Simulation summary

| compound | case | method | remark | result |
|---|---|---|---|---|
| a Si dangling bond (backed by three O) near the interface of SiO2 on Si(001) | 3.1 Å into the amorphous SiO2 from interface 1 | TASK | one site in one model; one charge is only metastable; the same calculation in HSE06 missed its lab check | defect level (+1/0) above E$_V$ of silicon -0.47 eV; defect level (0/-1) above E$_V$ of silicon 1.50 eV |
| interstitial hydrogen near the interface between Si$_3$N$_4$ and Si(001) | bonded to 1 Si (charge +1) or 1 Si (charge -1), 2.1 Å into Si from interface 1 | r²SCAN | one site in one model; one charge is only metastable; the same calculation in HSE06 missed its lab check | defect level (0/-1) above E$_V$ of silicon 1.06 eV |
| Si dangling bond back-bonded to two N and one O near the Si$_4$O$_5$N$_2$/Si(001) interface | 1.9 angstroms inside the Si$_4$O$_5$N$_2$ (amorphous) from interface 1 | HISS | one site in one model; one charge is only metastable; the same calculation in HSE06 missed its lab check | defect level (0/-1) above E$_V$ of silicon 1.98 eV |
| trivalent silicon defect bonded to three Si atoms near the interface of La-doped HfO$_2$/SiO$_2$ on Si(001) | distance from interface 4 0.7 Å, within Si, underside (001) face adjoining SiO$_2$ | HSE06 | one site in one model; this method failed its lab check | defect level (0/-1) above E$_V$ of silicon 1.04 eV; E$_c$ − E(0/-1), Si 0.08 eV; (0/-1) charge transition level above the VBM of amorphous HfO$_2$ 3.79 eV; separation between the amorphous HfO$_2$ conduction-band edge and the 0/-1 trap level, E$_C$ − E$_t$ 1.76 eV; (0/-1) charge transition level above the VBM of amorphous SiO$_2$ 4.74 eV; separation between the amorphous SiO$_2$ conduction-band edge and the 0/-1 trap level, E$_C$ − E$_t$ 2.73 eV |